## niobium(II) sulfide (NbS) in P6$_3$/mmc, wurtzite-type initial configuration
PBEsol results
density ρ: 5.645 g/cc
mean NN distance: 2.388 angstrom
unit-cell parameter a: 4.136 angstrom
cell length c: 4.962 angstrom
d$_{min}$(Nb–any atom): 2.388 angstrom
experiment: a = 3.32, c = 6.46 Å (NiAs type, 298 K)

## Cd$_4$ZnSeTe$_4$ in I$\bar{4}$m2, (001) in-plane biaxial strain of -2.25%
PBEsol results
lowest ω$_{opt}$(Γ) (< 0 if imaginary): 27.58 cm⁻¹

## YGaOSe2 in P4/nmm
LDA results
lowest ω$_{opt}$(Γ) (< 0 if imaginary): -103.8 cm⁻¹

## PbSiGe$_2$ in Pmm2
HSE06 results
atomic volume: 26.1 Å^3/atom

## Be$_3$Zn$_5$S$_5$Se$_3$ in P3m1
PBEsol results
static dielectric constant κ: 9.1

## SnSiO4 in I-4, +1.5% biaxial strain in the (001) plane
r²SCAN results
lowest ω$_{opt}$(Γ) (< 0 if imaginary): 120.7 cm⁻¹

## CsRbH$_2$Po$_2$ in Amm2
r2SCAN+SOC results
electronic density of states near the Fermi level (within about 0.4 eV): 0.300 states/eV per atom

## Zn$_3$Si$_2$GeP$_6$ in C2
r2SCAN+SOC results
atomic volume: 19.2 Å^3/atom

## K$_2$CaCdSb$_2$ in P$\bar{4}$m2
LDA results
atomic volume: 32.1 Å^3/atom

## MoSnPb in Ima2
LDA results
electronic density of states near the Fermi level (within about 0.4 eV): 0.480 states/eV per atom
max. Γ phonon freq. (computed cell): 211.5 cm⁻¹
excess enthalpy over a mechanical mixture of I4/mcm MoSn$_2$ and I4/mcm MoPb$_2$: 7.121 meV/atom

## Cd$_5$SSe$_3$Te in R3m, uniaxial [11$\bar{2}$0] strain of -1.2%
PBEsol results
lowest ω$_{opt}$(Γ) (< 0 if imaginary): 21.19 cm⁻¹

## YBS$_3$ in C2/m, (001) in-plane biaxial strain of +1.5%
HSE06 results
atomic volume: 18.4 Å^3/atom